Simulation summary

Within GGA-PBE, a (101)-oriented surface of L10 NiFe (film thickness 10.1 Å) (remark: doubtful: it includes the strain energy of another functional's geometry) is found to have a surface energy per unit area of 2.42 J m-2.
Within GGA-PBEsol, a (010)-oriented surface of MgCdZn₂O₄ [#38] (film thickness 11.8 Å) is found to have a surface energy per unit area of 2.44 J m-2.
A (001)-oriented surface of MgCuO₂ [#141] (film thickness 6.8 Å) was studied in SevenNet-0 (machine-learned potential), where its surface energy per unit area equals 0.33 J m-2.
Within PET-OMat-S (machine-learned potential), a (010)-oriented surface of NiSb₂ (nickel diantimonide) [#58] (film thickness 15.7 Å) is found to have a surface energy per unit area of 0.72 J m-2.
Within r2SCAN+D4, the (11-20) surface of InAlSb2 [P3m1] (8.9 Å film) (remark: doubtful: it includes the strain energy of another functional's geometry) is found to have a surface energy per unit area of 0.53 J m-2.
Within GGA-PBEsol, a (111)-oriented surface of W (tungsten) (film thickness 3.6 Å) is found to have a surface energy per unit area of 3.88 J m-2. Experimentally, W (Im-3m) has a mean surface energy of 2.9 J/m² (crystal-vapor).
A (112̄0)-oriented surface of RuIrSi₄ [#166] (film thickness 3.8 Å) was studied in PET-OMat-S (machine-learned potential), where its surface energy per unit area equals 1.24 J m-2.
Within MACE-MPA-0 (machine-learned potential), the (001) surface of Ni3Te2 [P21/m] (15.2 Å film) is found to have a surface energy per unit area of 0.62 J m-2.
Within GGA-PBE, the (100) surface of Au3CuSn4 [C2/m] (16.5 Å film) is found to have a surface energy per unit area of 0.77 J m-2.
A (112̄0)-oriented surface of TiAs (titanium arsenide) [#194] (film thickness 9.1 Å) was studied in r2SCAN+rVV10 (remark: doubtful: it includes the strain energy of another functional's geometry), where its surface energy per unit area equals 1.69 J m-2.
A (100)-oriented surface of LaAgOS (lanthanum silver oxysulfide) [#129] (film thickness 8.2 Å) was studied in MACE-MPA-0 (machine-learned potential), where its surface energy per unit area equals 0.79 J m-2.
Within SevenNet-0 (machine-learned potential), the (110) surface of LiBiI4 [Imma] (12.5 Å film) is found to have a surface energy per unit area of 0.05 J m-2.
Within GGA-PBEsol, a (0001)-oriented surface of Mo₃TlTe₃ [#176] (film thickness 9.1 Å) is found to have a surface energy per unit area of 0.91 J m-2.
Within LAK, a (010)-oriented surface of Ge₃SSeTe [#8] (film thickness 4.0 Å) (remark: doubtful: it includes the strain energy of another functional's geometry) is found to have a surface energy per unit area of 0.13 J m-2.
A (112̄0)-oriented surface of MgCd₂Te₃ [#156] (film thickness 7.0 Å) was studied in MACE-MPA-0 (machine-learned potential), where its surface energy per unit area equals 0.22 J m-2.
A (100)-oriented surface of orthorhombic nickel germanide [#62] (film thickness 10.6 Å) was studied in GGA-PBE (remark: doubtful: it includes the strain energy of another functional's geometry), where its surface energy per unit area equals 1.68 J m-2.